First-principles data

previously adsorbate-free (111) face of Cu₂O loaded with 4.8 HBr per square nanometer, simulation cell with a 1.24 nm² cross-section parallel to the surface; rev-vdW-DF2//r²SCAN+rVV10 (remark: a rebuilt layer, which a real surface needn't reach); shift of the vacuum level from the unmodified surface (against the potential deep in the slab) 0.60 eV
the transition state of the gas-phase protolysis RhF5I + HI → RhF4I2 + HF, quartet path; ωB97X-D3(BJ); Rh-F distance (breaking bond) 1.92 Å; Rh-F Mayer bond order (breaking bond) 0.62; H-I distance (breaking bond) 1.71 Å; H-I Mayer bond order (breaking bond) 0.76; Rh-I distance (forming bond) 2.59 Å; Rh-I Mayer bond order (forming bond) 0.82
amorphous Ga-Zn oxide (Ga:Zn = 5:1), O atom (of a hydroxyl; neighbours Ga at 1.91 Å (which has 4 O), Ga at 1.94 Å (5 O); H at 0.970 Å; 0.97 Å from the defect) at interstitial H (charge +1; as a hydroxyl; nearest metals Ga at 2.4 Å, Ga at 2.5 Å, Ga at 2.9 Å, Ga at 3.0 Å and Ga at 3.0 Å); HSE06 ΔSCF on r²SCAN geometries (remark: a learned potential made the glass; without the cell's charged background, about 0.2 eV higher per unit of positive charge); core-level O 1s binding-energy shift (relative to its element's mean in the defect-free film) 1.76 eV
SiMeCl3 adsorbed on Si(111), with one H on each top Si atom, molecular adsorbate, areal density 0.87 nm⁻²; rev-vdW-DF2//r²SCAN+rVV10 (remark: not checked against measurements); adsorption energy (negative if bound) -0.29 eV
TiO₂(101) (anatase, clean surface), ordered monolayer of the carboxylic acid C12H24O3 (R-COOH → RCOO* + H*, R = 11-hydroxyundecyl, H* on a surface anion), surface density 3.45 molecules per nm², 2 in each cell; BEEF-vdW on rev-vdW-DF2 geometries (remark: not checked against measurements); reaction energy per molecule (from the uncoated surface and the gas, negative if favourable) -1.74 eV
beta-Ga2O3 in C2/m, Be on Ga's site, on the Ga site with 4 O neighbours at a mean 1.84 Å, net spin 2 μB at charge +1 and 1 μB at charge 0; DD-r²SCAN (remark: the same atoms are lower as another defect); mass-weighted displacement ΔQ between the charge states (+1/0) 2.80 amu^½ Å; largest displacement of an atom between the charge states (+1/0) 0.23 Å
baddeleyite (zirconia), complex formed by Y substituting for Zr and C substituting for O, charge +2, spin 1/2, on the O site with 3 Zr at a mean 2.09 Å, about C1 symmetry, nucleus: Zr with 6 O at 2.07 to 2.24 Å and 1 C at 2.31 Å, 2.31 Å from the atom with the most spin; DFT-HSE06; quadrupole coupling eQVzz/h of ⁹¹Zr 37.2 MHz; field-gradient asymmetry η 0.32; net spin on the atom (in its Voronoi cell) 0.117 electrons; net s spin on the atom (in its PAW sphere) 0.012 electrons; net p spin on the atom (in its PAW sphere) 0.006 electrons; net d spin on the atom (in its PAW sphere) 0.079 electrons
BN (boron nitride) in #216, complex formed by a vacancy on the N sublattice and Be substituting for B, charge +2, atom: Be with 3 N at 1.57 to 1.58 Å, part of the defect; r²SCAN ΔSCF (remark: such values missed their lab check, which had only other elements); core-level Be 1s binding-energy shift (relative to Be on B's site at charge -1) 2.96 eV
amorphous oxide of In and Ga in the atomic ratio 1:2, O atom (bonded to 3 Ga at 1.81 to 2.10 Å), quenched structure 7, no defects; LAK on r²SCAN geometries (remark: such values missed their lab check; a learned potential made the glass); quadrupole coupling C_Q of ¹⁷O 5.22 MHz
an O vacancy with 2 N in place of 2 O beside it near the interface of amorphous Al2O3 on amorphous InGaZnO4, 0.6 Å into the amorphous Al2O3 from interface 1; HISS (remark: one site in one model; one charge is only metastable; involves a charge at which two N have bonded as N2 or its anion; the defect moves or rebonds away from this site; includes a wider rearrangement of the stack; an unsure charge correction; the same calculation in HSE06 missed its lab check); transition level above valence band of amorphous InGaZnO4 (+6/+5) 4.96 eV
gaseous YCl3(PMe3), name: trichloro(trimethylphosphine)yttrium; binary-encounter-Bethe (BEB) theory on G0W0 levels//ωB97X-D3(BJ) (remark: not checked against measurements); electron-impact ionization rate coefficient (Maxwellian electrons, kT = 2 eV) 6.6e-16 m³/s; electron-impact ionization rate coefficient (Maxwellian electrons, kT = 3 eV) 5.9e-15 m³/s; electron-impact ionization rate coefficient (Maxwellian electrons, kT = 5 eV) 4e-14 m³/s; electron-impact ionization rate coefficient (Maxwellian electrons, kT = 10 eV) 2e-13 m³/s
SiO₂(101) (α-cristobalite, 4.9 single silanols/nm²), reaction O-SiH2(NHtBu)* + iPrOH → O-SiH2(OiPr)* + tBuNH2 (co-reactant's ligand exchange; following O-H* + SiH2(NHtBu)2 → O-SiH2(NHtBu)* + tBuNH2; the grafted Si is bonded to one O of the surface), calculated in a cell of 1.63 square nanometers; r²SCAN+rVV10; zero-point correction to the activation barrier (from the adsorbed state) -0.02 eV; zero-point correction to the transition-state energy (relative to the separated reactants) 0.00 eV; zero-point correction to the adsorption energy before reaction 0.02 eV; zero-point correction to the reaction energy (from the separated reactants to the separated products) 0.01 eV
bare α-Al2O3(0001), band of the rock of CH3 bonded to Si (mixed with the Si-C stretch of CH3 bonded to Si; antisymmetric Si-C stretch of CH3 bonded to Si; the 4th highest in wavenumber of 4 such; 2 modes per cell) at the reacting site after the step SiMe3Cl → SiMe3* + Cl*, 1.4 nm² cell; r²SCAN+rVV10 (remark: such values missed their lab check in r2SCAN+rVV10; other bonds also changed, which the equation doesn't show; the product may have lower forms); harmonic wavenumber of the band's lowest mode 662 cm-1; harmonic wavenumber of the band's highest mode 680 cm-1
MgO in Fm-3m, Ag on Mg's site, net spin 2 μB at charge +1 and 1 μB at charge 0; HISS (remark: such values missed their lab check); relaxation energy (charge +1, from the geometry of charge 0) 1.17 eV; Huang Rhys factor (charge +1, from the geometry of charge 0) 17; effective phonon energy (charge +1, along the +1/0 configuration coordinate) 60 meV; relaxation energy (charge 0, from the geometry of charge +1) 1.30 eV; Huang Rhys factor (charge 0, from the geometry of charge +1) 19; effective phonon energy (charge 0, along the +1/0 configuration coordinate) 62 meV
reactant complex of the gas-phase abstraction Ru(MeCp)2 + H → Ru(cyclo[C(CH2)CHCHCHCH])(MeCp) + H2, 2S+1 = 2; ωB97X-D3(BJ); entropy at 298 K and 1 bar relative to the separated reactants -54.3 J/(mol K); total Hirshfeld charge on the first reactant's atoms -0.02 e; net spin population on the first reactant's atoms 0.04
H₂(ad) → 2 H(ad) on the Me-amd-precovered Ru(0001) surface, 1.9 Me-amd per nm², 1.59 nm² cell, Me-amd: N,N'-dimethylacetamidinate; rev-vdW-DF2; H-H distance in the transition state (breaking bond) 1.11 Å; magnitude of the transition state's imaginary frequency (rigid slab) 663 cm-1; net Bader charge on the adsorbate in the transition state -0.15 e; zero-point correction to the forward barrier -0.04 eV
ZrSi₂ (zirconium disilicide) in #63, Rh substituting for Si, lowest of the nonequivalent sites, elemental-reference or zero-vacancy-energy bounds for the rich limits, equilibrium with other compounds disregarded; RPBE on r²SCAN geometries (remark: not checked against measurements); solution energy (Zr-rich, Rh from bulk Rh) -1.28 eV; solution energy (Si-rich, Rh from bulk Rh) -0.45 eV
the reaction Ti(N(CH3)2)3(Cp)* → Ti(cyclo[CCHCHCHCH])(N(CH3)2)3* + H* on Si/Ti-terminated C54-TiSi2(131) (axes a < b < c); optB88-vdW//rev-vdW-DF2 (remark: the same calculation in rev-vdW-DF2 missed its lab check; an adsorbate's ring lies on the surface, and has nearly left its metal; the barrier may be too low, as DFT didn't follow the whole path); activation barrier from the adsorbed reactant 0.17 eV
amorphous GeS2, one Kr atom, at one cell's bottleneck, centred 2.36 Å from the nearest atom of the undisturbed glass, closest contact Kr to S 3.19 Å, at the transition state; r²SCAN+rVV10 (remark: a learned potential made the glass; what the saddle joins is unconfirmed; the barrier is only a lower bound for its path); harmonic wavenumber of the guest with the glass held still (highest mode) 120 cm-1; harmonic wavenumber of the guest with the glass held still (2nd highest mode) 60 cm-1
vapor-phase protolysis CoCl₂ + (CH₃)₂NNH₂ -> Co(CH₃N(CH₃)NH)Cl + HCl; r²SCAN-D4//ωB97X-D3(BJ) (remark: the same calculation in ωB97M-V missed its lab check on transition metals' reaction enthalpies); reaction enthalpy at 298 K 46.9 kJ/mol
In-Ga-Zn oxide (amorphous, 10:1:1 metal atomic ratio), O atom (neighbours Zn at 2.05 Å (which has 4 O), In at 2.21 Å (5 O), In at 2.22 Å (5 O), In at 2.27 Å (5 O); 1.64 Å from the defect) at an O vacancy (charge +2; the missing O was bonded to 2 In and 1 Zn; nearest metals Zn at 1.9 Å, In at 2.2 Å, In at 2.3 Å, In at 3.2 Å and In at 3.5 Å); r²SCAN with half a core hole (remark: such values missed their lab check; a learned potential made the glass); shift of the onset of the O K-edge absorption (relative to the same atom without the defect) 0.04 eV; shift of the centroid of the O K-edge absorption (relative to the same atom without the defect) -0.06 eV
NiSi (nickel monosilicide) in #62, zirconium atoms randomly occupying silicon lattice sites, 12% of Si sites, equivalent to 6.2 per 100 total lattice sites, no thermal vibrations, isotropic average; PBEsol + Kubo-Greenwood (remark: many defects may have changed form on relaxing; a cell changed shape, which a film might not allow); residual resistivity 163 μΩ cm; residual resistivity per defect concentration 26 μΩ cm per % of sites
the gas-phase dissociative electron attachment e⁻ + Te(NH2)(OtBu) → Te(NH2)⁻ + OtBu; PBE0-D3(BJ)//ωB97X-D3(BJ) (remark: not checked against measurements); thermochemical threshold energy at 0 K 0.75 eV
AlN (aluminum nitride), complex formed by a vacancy on the Al sublattice and Zr substituting for Al, charge -1, spin 1/2, about C1 symmetry, nucleus: Zr with 5 N at 1.93 to 2.52 Å, part of the defect, 4.27 Å from the atom with the most spin; PBEsol on HSE06 geometries (remark: the sign means little, as η is near 1); quadrupole coupling eQVzz/h of ⁹¹Zr -41.0 MHz